Relaxed structures from a DFT study of Mg on Ga's site next to O on P's site in GaP (F-43m)

They can include metastable forms, forms that only their symmetry keeps from distorting, and reference structures, such as a clean host or a free molecule. Many lattices were held, and may come from another functional. Learned potentials proposed many of the starting structures, and made any amorphous part.

A supercell with the defect (107 Ga, 1 Mg, 1 O and 107 P atoms, charge -2), relaxed in r2SCAN:
216
Lattice="0 0 16.3558 0 16.3559 0 -16.3559 0 0" pbc="T T T"
Ga -13.636 2.727 0.003
Ga -10.909 5.453 0.002
Ga -5.402 5.456 0.05
Ga -8.163 8.166 0.008
Ga -10.906 10.885 0.006
Ga -5.448 10.89 0.004
Ga -0.004 10.883 0.029
Ga -13.63 13.627 -0.001
Ga -8.181 13.617 -0.001
Ga -0.042 5.426 0.06
Ga -2.748 8.124 0.056
Ga -13.701 8.154 0.076
P -14.989 1.34 1.346
P -1.409 4.033 1.346
P -4.101 1.345 1.35
P -9.55 1.366 1.361
P -12.274 4.102 1.357
P -6.815 4.078 1.36
P -9.54 6.813 1.368
P -12.276 9.532 1.373
P -6.789 9.517 1.375
P -1.383 9.529 1.397
P -9.535 12.248 1.367
P -14.989 12.268 1.368
P -4.097 12.28 1.354
P -12.26 14.986 1.362
P -6.828 14.986 1.359
P -1.364 14.994 1.361
P -3.995 6.712 1.456
P -15.102 6.829 1.48
Ga -13.625 0.004 2.721
Ga -2.722 0.013 2.729
Ga -16.338 2.737 2.696
Ga -10.918 2.735 2.725
Ga -5.471 2.698 2.731
Ga -13.671 5.42 2.748
Ga -8.168 5.447 2.727
Ga -5.396 8.124 2.704
Ga -10.915 8.164 2.74
Ga -13.606 10.927 2.738
Ga -8.162 10.883 2.728
Ga -2.732 10.929 2.72
Ga -16.353 13.636 2.729
Ga -10.894 13.627 2.725
Ga -5.455 13.634 2.727
Ga -8.196 16.347 2.725
Ga -0.077 8.273 2.912
Ga -2.455 5.473 2.998
P -4.106 4.032 4.043
P -6.842 1.336 4.088
P -12.284 1.381 4.092
P -1.369 1.379 4.083
P -15.071 4.133 4.079
P -9.545 4.094 4.089
P -12.291 6.818 4.094
P -6.795 6.805 4.086
P -9.536 9.533 4.091
P -4.055 9.529 4.069
P -14.936 9.605 4.128
P -12.247 12.285 4.099
P -6.801 12.253 4.091
P -1.355 12.275 4.097
P -14.99 15.001 4.091
P -9.546 14.987 4.094
P -4.091 14.994 4.088
O -1.018 7.617 4.433
Mg -0.43 5.816 5.021
Ga -10.908 0.02 5.444
Ga -0.01 0.023 5.441
Ga -8.17 2.736 5.448
Ga -13.695 2.784 5.405
Ga -5.392 5.426 5.41
Ga -10.921 5.458 5.447
Ga -8.164 8.164 5.444
Ga -2.539 8.272 5.374
Ga -5.423 10.883 5.448
Ga -2.756 2.737 5.47
Ga -13.646 8.171 5.508
Ga -16.326 10.937 5.481
Ga -10.893 10.903 5.457
Ga -8.173 13.621 5.451
Ga -2.723 13.636 5.454
Ga -13.619 13.651 5.455
Ga -5.464 16.348 5.453
P -1.373 4.133 6.736
P -15.061 6.8 6.747
P -3.972 6.829 6.705
P -4.106 1.34 6.819
P -15.005 1.386 6.803
P -9.543 1.379 6.813
P -12.297 4.103 6.801
P -6.793 4.103 6.803
P -9.539 6.815 6.811
P -6.796 9.529 6.807
P -12.249 9.554 6.825
P -14.97 12.302 6.838
P -9.53 12.263 6.821
P -4.083 12.268 6.819
P -12.259 15.013 6.82
P -6.824 14.985 6.819
P -1.361 15.001 6.817
P -1.323 9.604 6.871
Ga -0.047 2.784 8.113
Ga -2.704 5.42 8.137
Ga -13.687 5.504 8.12
Ga -5.376 8.154 8.107
Ga -13.642 0.028 8.166
Ga -8.184 0.007 8.173
Ga -2.731 0.004 8.182
Ga -10.924 2.749 8.16
Ga -5.449 2.727 8.172
Ga -8.165 5.453 8.166
Ga -16.3 8.171 8.161
Ga -10.902 8.176 8.182
Ga -13.62 10.907 8.188
Ga -8.163 10.891 8.176
Ga -2.714 10.926 8.202
Ga -10.901 13.634 8.176
Ga -5.452 13.627 8.178
Ga -16.352 13.651 8.189
P -12.271 1.378 9.537
P -6.82 1.366 9.538
P -1.36 1.381 9.523
P -15.007 4.103 9.511
P -9.545 4.099 9.531
P -4.094 4.102 9.533
P -12.28 6.813 9.528
P -6.78 6.823 9.506
P -1.358 6.818 9.516
P -9.53 9.536 9.546
P -4.078 9.532 9.531
P -6.809 12.259 9.545
P -14.987 15.013 9.548
P -9.54 14.997 9.542
P -4.09 14.986 9.547
P -14.983 9.554 9.558
P -12.258 12.274 9.55
P -1.353 12.284 9.56
Ga -10.911 0.008 10.897
Ga -5.455 0.002 10.899
Ga -0.008 0.02 10.899
Ga -13.648 2.749 10.883
Ga -8.186 2.732 10.896
Ga -2.726 2.735 10.89
Ga -10.912 5.461 10.895
Ga -5.45 5.453 10.899
Ga -0.005 5.458 10.886
Ga -13.626 8.176 10.906
Ga -8.158 8.169 10.893
Ga -2.712 8.164 10.892
Ga -16.351 10.903 10.914
Ga -10.899 10.899 10.909
Ga -5.446 10.885 10.901
Ga -13.631 13.634 10.907
Ga -8.177 13.628 10.902
Ga -2.727 13.627 10.914
P -14.994 1.379 12.264
P -9.545 1.365 12.263
P -4.091 1.366 12.257
P -12.277 4.099 12.263
P -6.822 4.092 12.26
P -1.363 4.094 12.263
P -14.997 6.815 12.268
P -9.54 6.815 12.268
P -4.084 6.813 12.267
P -12.262 9.536 12.278
P -6.807 9.528 12.273
P -1.361 9.533 12.271
P -4.085 12.248 12.272
P -14.987 12.263 12.278
P -9.537 12.264 12.271
P -12.265 14.996 12.267
P -6.815 14.989 12.266
P -1.358 14.987 12.261
Ga -13.635 0.007 13.623
Ga -8.18 -0.001 13.627
Ga -10.912 2.732 13.622
Ga -5.454 2.731 13.626
Ga -0.004 2.736 13.638
Ga -2.725 5.447 13.639
Ga -13.641 5.453 13.642
Ga -8.172 5.455 13.636
Ga -5.444 8.165 13.645
Ga -0.008 8.164 13.644
Ga -13.631 10.891 13.645
Ga -8.177 10.891 13.631
Ga -2.724 10.883 13.646
Ga -10.905 13.628 13.63
Ga -5.453 13.617 13.626
Ga -0.001 13.621 13.634
Ga -2.727 16.347 13.612
Ga -10.914 8.169 13.65
P -1.364 1.335 14.966
P -12.27 1.366 14.987
P -6.82 1.361 14.988
P -15.005 4.103 15.014
P -9.548 4.092 14.986
P -4.092 4.078 14.992
P -12.301 6.823 15.028
P -6.796 6.797 15.012
P -1.366 6.805 15.013
P -15.001 9.529 15.012
P -9.534 9.528 15.001
P -4.077 9.517 15.018
P -12.262 12.259 14.998
P -6.814 12.254 14.993
P -1.36 12.253 15.006
P -14.989 14.985 14.984
P -9.542 14.989 14.993
P -4.093 14.986 14.98
Ga -2.72 2.698 16.337
Ga -16.354 16.348 16.344
Ga -10.908 0.002 16.353
Ga -8.182 2.731 16.353
Ga -2.725 13.634 16.352
Ga -5.456 16.346 16.351
